Calculated properties

We ran LDA on CoNi7B4 (Cmm2) and found that its electronic DOS in a window of about ±0.4 eV centered on the Fermi energy is 0.745 states/eV per atom and its maximum site-projected spin moment is 0.011 μB.

We ran PET-OMAD-S (machine-learned potential) on SrYAgSe3 (Cmcm) and found that its volume is 24.6 Å3/atom.

When tetragonal HfZrPt2Pd4 (P4/mmm) (+1.6% equibiaxial strain in (110), other strain components zero) is calculated with r2SCAN (remark: doubtful: the average over energy may be far from the value at the Fermi level itself, and can even change the other way), the electronic DOS in a window of about ±0.2 eV centered on the Fermi energy is 0.292 states/eV per atom.

When C6H10Cl4N4Sn (P-1) is calculated with r²SCAN+rVV10, the formation energy per atom is -0.29 eV per atom.

When rhombohedral CoPtCu5 (R3m) (+1.2% (0001) biaxial strain) is calculated with PBEsol+DMFT, the maximum PM-phase persistent d-shell moment is 1.292 μB, the maximum instantaneous local moment of a d shell is 1.784 μB and the m*/m_band is 3.148.

We ran PBEsol on hexagonal Mg3Y3Au2Cu (P-62m) (+2.4% equibiaxial strain in (11-20), other strain components zero) and found that its electronic DOS in a window of about ±0.2 eV centered on the Fermi energy is 0.801 states/eV per atom, its strain-induced change in total energy is 11.84 meV per atom and its mean biaxial stress (tension positive) is 3.530 GPa.

When trigonal TiPt2S2Se4 (P-3m1) (+2% equibiaxial strain in (0001), other strain components zero) is calculated with r²SCAN+D3(BJ), the electronic DOS in a window of about ±0.2 eV centered on the Fermi energy is 0.265 states/eV per atom, the strain-induced change in total energy is 9.589 meV per atom and the mean biaxial stress (tension positive) is 3.704 GPa.

When trigonal Pt3ZrTeSe7 (P3m1) (uniaxial strain ε = -1.5% along [11-20]) is calculated with rev-vdW-DF2, the electronic DOS in a window of about ±0.4 eV centered on the Fermi energy is 0.313 states/eV per atom, the strain-induced change in total energy is 1.728 meV per atom and the uniaxial stress (+ tensile, − compressive) is -1.633 GPa.

When trigonal Rb2LiCrI6 (P-3m1) (-1.5% (0001) biaxial strain) is calculated with r2SCAN, the net magnetization is 0.30 μB/atom.

When trigonal Ag2SnBi (P3m1) is calculated with r2SCAN, the density is 9.214 g/cc, the mean nearest-neighbour distance is 2.861 Å, the a is 4.483 Å, the length of lattice vector c is 22.51 Å and the Ag-site bond length averaged over the 8 nearest neighbours is 2.913 Å.

When C8H6BrN (P-1) is calculated with HSE06+D3 (remark: doubtful), the directionally averaged hole effective mass (harmonic mean) is 3.669 m_0.

We ran HSE06 on RuFeP4 (P2/m) (-1% biaxial strain in the (001) plane) and found that its distance from Fe to its farthest first-shell neighbor is 2.248 Å and its out-of-plane strain normal to (001) is 0.298 %.